First-principles data

We ran r²SCAN+rVV10 on Ti-substituted Pbca HfO2 (antipolar orthorhombic), Ti/(all cations) = 6.25% (ε_xx = ε_yy = -1% referred to the polar phase's (111) plane, this phase's own lowest-energy orientation, one SQS realization, Hf30Ti2O64) and found that its effective coordination number of Ti is 6.5, its mean bond length of Ti is 2.038 Å, its effective coordination number of Hf is 6.9, its mean bond length of Hf is 2.126 Å, its effective coordination number of O is 3.4 and its mean bond length of O is 2.117 Å.